Simulation summary

Q: What does harmonic transition-state theory on RPBE//rev-vdW-DF2 give for RuCl₂(CO)₂* dissociation into RuCl₂(CO)* and CO* on N-precovered Ru(0001) (5.9 N/nm²) (A = 1.02 nm²) (remark: the barrier may be too high, as the path starts above the reactants' lowest state; the saddle has no imaginary mode on a rigid slab)?
A: The log10 of the forward rate constant in s⁻¹ at 200 °C is -3.4, the log10 of the forward rate constant in s⁻¹ at 300 °C is -0.7 and the log10 of the forward rate constant in s⁻¹ at 400 °C is 1.3.

Task: estimate the harmonic transition-state theory on RPBE//rev-vdW-DF2 result for the surface reaction NH* + O* → OH* + N* on the Co(0001) surface.
Answer: lg(kf/s⁻¹) at 200 °C, site-normalised, unit coverages -1.1, lg(kf/s⁻¹) at 300 °C, site-normalised, unit coverages 1.4, lg(kf/s⁻¹) at 400 °C, site-normalised, unit coverages 3.1 and log10 kb (s⁻¹ per site, unit coverages) at 300 °C 4.9

Task: estimate the harmonic transition-state theory on rev-vdW-DF2 result for the reaction RhCp(CO)2* + O* → Rh(cyclo[CCHCHCHCH])(CO)2* + OH* on Rh(111) precovered with 5.1 O per nm² (A = 1.57 nm²) (remark: this method missed its lab check on clean surfaces' barriers; may be too fast, as any rise to the separated fragments isn't counted).
Answer: lg(kf/s⁻¹) at 200 °C, site-normalised, unit coverages -3.8, lg(kf/s⁻¹) at 300 °C, site-normalised, unit coverages -0.9 and lg(kf/s⁻¹) at 400 °C, site-normalised, unit coverages 1.2

Q: What does harmonic transition-state theory on RPBE//rev-vdW-DF2 give for the reaction Mo(NH)Cl2* → Mo(NH)Cl* + Cl* on Mo/N-terminated β-Mo2N(001)?
A: The log10 of the forward rate constant in s⁻¹ at 200 °C is 12.4, the log10 of the forward rate constant in s⁻¹ at 300 °C is 12.4, the log10 of the forward rate constant in s⁻¹ at 400 °C is 12.4 and the log10 kb (s⁻¹ per site, unit coverages) at 300 °C is 9.4.

Q: What does harmonic transition-state theory on rev-vdW-DF2 give for the reaction CH2NH2* → CH2NH* + H* on Si-terminated C54-TiSi2(111) (remark: this method missed its lab check on barriers)?
A: The log10 of the forward rate constant in s⁻¹ at 200 °C is 4.1, the log10 of the forward rate constant in s⁻¹ at 300 °C is 5.5, the log10 of the forward rate constant in s⁻¹ at 400 °C is 6.6 and the log10 kb (s⁻¹ per site, unit coverages) at 300 °C is 2.1.

Task: estimate the harmonic transition-state theory on r²SCAN+rVV10//rev-vdW-DF2 result for the reaction N2* → 2 N* on Ni/Si-terminated NiSi(010) (axes b < a < c) (remark: the same calculation in rev-vdW-DF2 missed its lab check on barriers; a much lower path may exist).
Answer: log10 of the forward rate constant in s⁻¹ at 200 °C -4.6, log10 of the forward rate constant in s⁻¹ at 300 °C -1.8, log10 of the forward rate constant in s⁻¹ at 400 °C 0.2, log10 kb (s⁻¹ per site, unit coverages) at 300 °C -18.0 and base-10 logarithm of the reactive sticking coefficient at 300 °C -13.8

Task: estimate the harmonic transition-state theory on optB88-vdW//rev-vdW-DF2 result for the elementary step SiBrCH₃* → CH₃* + SiBr* over the Si termination of hexagonal MoSi₂(101̄1) (remark: the same calculation in rev-vdW-DF2 missed its lab check on barriers).
Answer: log10 of the forward rate constant in s⁻¹ at 200 °C -0.4, log10 of the forward rate constant in s⁻¹ at 300 °C 1.9, log10 of the forward rate constant in s⁻¹ at 400 °C 3.5 and log10 kb (s⁻¹ per site, unit coverages) at 300 °C 1.1

Q: What does harmonic transition-state theory on RPBE//rev-vdW-DF2 give for the reaction Al(C2H5)2(Cp)* → Al(C2H5)2* + (Cp)* on Al-terminated γ-TiAl(110) (remark: no saddle was found on the path; a reactant or product has no intact minimum; further bonds break past the saddle; the reactant is unbound in this method, so this means little)?
A: The log10 of the forward rate constant in s⁻¹ at 200 °C is 11.3, the log10 of the forward rate constant in s⁻¹ at 300 °C is 11.7 and the log10 of the forward rate constant in s⁻¹ at 400 °C is 12.1.

Task: estimate the harmonic transition-state theory on rev-vdW-DF2 result for the reaction CH2CCH* + O* → CH2CC* + OH* on Ir(211) (remark: this method missed its lab check on barriers).
Answer: lg(kf/s⁻¹) at 200 °C, site-normalised, unit coverages -4.6, lg(kf/s⁻¹) at 300 °C, site-normalised, unit coverages -1.5, lg(kf/s⁻¹) at 400 °C, site-normalised, unit coverages 0.7 and log10 kb (s⁻¹ per site, unit coverages) at 300 °C -2.9

Task: estimate the harmonic transition-state theory on RPBE//rev-vdW-DF2 result for CCHCHCH(O)CC* → CCHCHCHO* + C2* on Mo(321) (remark: the barrier may be too low, as DFT didn't follow the whole path).
Answer: log10 of the forward rate constant in s⁻¹ at 200 °C 9.1, log10 of the forward rate constant in s⁻¹ at 300 °C 9.9, log10 of the forward rate constant in s⁻¹ at 400 °C 10.4 and log10 kb (s⁻¹ per site, unit coverages) at 300 °C 5.3

Q: What does harmonic transition-state theory on r²SCAN+rVV10//rev-vdW-DF2 give for the surface reaction AlH₂I_ads → AlHI_ads + H_ads on NiAl(110), Al/Ni termination (remark: the same calculation in rev-vdW-DF2 missed its lab check on barriers)?
A: The log10 of the forward rate constant in s⁻¹ at 200 °C is 13.0, the log10 of the forward rate constant in s⁻¹ at 300 °C is 13.1, the log10 of the forward rate constant in s⁻¹ at 400 °C is 13.1, the log10 kb (s⁻¹ per site, unit coverages) at 300 °C is 9.7 and the base-10 logarithm of the reactive sticking coefficient at 300 °C is 0.0.

Q: What does harmonic transition-state theory on rev-vdW-DF2 give for the surface reaction CH₃CH(CH₂)NC(CH₃)NCH(CH₃)CH₃_ads → CH₃CH(CH₃)NC(CH₃)NC(CH₂)CH₃_ads + H_ads on CoSi(100), Co/Si termination (remark: this method missed its lab check on barriers; the barrier may be too low, as DFT didn't follow the whole path)?
A: The log10 of the forward rate constant in s⁻¹ at 200 °C is 5.5, the log10 of the forward rate constant in s⁻¹ at 300 °C is 6.8, the log10 of the forward rate constant in s⁻¹ at 400 °C is 7.7 and the log10 kb (s⁻¹ per site, unit coverages) at 300 °C is 5.1.

Task: estimate the harmonic transition-state theory on optB88-vdW//rev-vdW-DF2 result for CH₃NCH₂(ads) → CH₃NCH(ads) + H(ads) on the Cu(111) surface (remark: the same calculation in rev-vdW-DF2 missed its lab check on barriers).
Answer: log10 of the forward rate constant in s⁻¹ at 200 °C 1.6, log10 of the forward rate constant in s⁻¹ at 300 °C 3.5, log10 of the forward rate constant in s⁻¹ at 400 °C 4.9, log10 kb (s⁻¹ per site, unit coverages) at 300 °C 6.8 and base-10 logarithm of the reactive sticking coefficient at 300 °C -6.2

Task: estimate the harmonic transition-state theory on r²SCAN+rVV10//rev-vdW-DF2 result for the loss of one ligand from Al(N(CH₃)₂)3* to form Al(N(CH₃)₂)2* and N(CH₃)₂* on aluminum/iridium-terminated IrAl(110) (remark: the same calculation in rev-vdW-DF2 missed its lab check on barriers).
Answer: log10 of the forward rate constant in s⁻¹ at 200 °C 5.7, log10 of the forward rate constant in s⁻¹ at 300 °C 6.9, log10 of the forward rate constant in s⁻¹ at 400 °C 7.6, log10 kb (s⁻¹ per site, unit coverages) at 300 °C 5.3 and base-10 logarithm of the reactive sticking coefficient at 300 °C 0.0